Calculations on P on S's site in CoAsS (Pmn21) (in the growth that favours it most) with r2SCAN with HSE06 band edges yield an E_form at the VBM (q = 0) of 0.46 eV and an E_form at the VBM (q = -1) of 0.47 eV.

With r2SCAN with HSE06 band edges, we obtain for Nd_Ca in Ca2SnO4 (Pbam, No. 55) (in the growth that favours it most) an E_form at the VBM (q = +1) of -2.93 eV, an E_form at the VBM (q = 0) of 1.52 eV and an E_form at the VBM (q = -1) of 6.35 eV.

Calculations on F_Te in Ag2CdGeTeSe3 (Cm, No. 8) (in the growth that favours it most) with r2SCAN+rVV10 with HSE06 band edges (remark: further charges may be stable) yield an E_form at the VBM (q = +1) of 0.69 eV and an E_form at the VBM (q = -1) of 1.92 eV.

With r2SCAN with HSE06 band edges, we obtain for N_W in YWN3 (C2/c, No. 15) (in the growth that favours it most) an E_form at the VBM (q = +2) of 4.98 eV, an E_form at the VBM (q = 0) of 7.02 eV and an E_form at the VBM (q = -1) of 8.25 eV.

Calculations on F_S in Cu2ZnSiTe3S (Cm, No. 8) (in the growth that favours it most) with r2SCAN with HSE06 band edges yield an E_form at the VBM (q = +1) of 1.28 eV and an E_form at the VBM (q = -1) of 2.95 eV.

Calculations on Ge_P in pyrite-type PtP2 (Pa-3, No. 205) (in the growth that favours it most) with r2SCAN with HSE06 band edges yield an E_form at the VBM (q = 0) of 0.97 eV and an E_form at the VBM (q = -1) of 0.98 eV.

With r2SCAN with HSE06 band edges, we obtain for In_i in normal spinel MgIn2S4 (in the growth that favours it most) (remark: further charges may be stable) an E_form at the VBM (q = +3) of -2.98 eV, an E_form at the VBM (q = +2) of -1.56 eV, an E_form at the VBM (q = +1) of 0.01 eV and an E_form at the VBM (q = 0) of 2.72 eV.

Calculations on V_S in BiScS3 (P2_1/m, No. 11) (site 2e at 0.73 0.25 0.97, in the growth that favours it most) with r2SCAN+rVV10 with HSE06 band edges (remark: further charges may be stable) yield an E_form at the VBM (q = +2) of -0.56 eV, an E_form at the VBM (q = +1) of 0.23 eV and an E_form at the VBM (q = 0) of 0.80 eV.

With r2SCAN+rVV10 with HSE06 band edges, we obtain for F_S in TlBiS2 (R-3m, No. 166) (in the growth that favours it most) an E_form at the VBM (q = +1) of -0.09 eV, an E_form at the VBM (q = 0) of 0.74 eV and an E_form at the VBM (q = -1) of 1.86 eV.

With r2SCAN+rVV10 with HSE06 band edges, we obtain for F_Te in kesterite Cu2ZnGeTe4 (in the growth that favours it most) an E_form at the VBM (q = -1) of 2.05 eV.

With r2SCAN with HSE06 band edges, we obtain for Cl_O in La2W2O9 (P-1, No. 2) (site 2i at 0.23 0.82 0.09, in the growth that favours it most) (remark: further charges may be stable) an E_form at the VBM (q = +1) of -2.03 eV and an E_form at the VBM (q = 0) of 1.54 eV.

With r2SCAN with HSE06 band edges, we obtain for Ca_Tm in LiCaTmF6 (P4_2nm, No. 102) (in the growth that favours it most) (remark: further charges may be stable) an E_form at the VBM (q = 0) of 0.48 eV and an E_form at the VBM (q = -1) of 3.45 eV.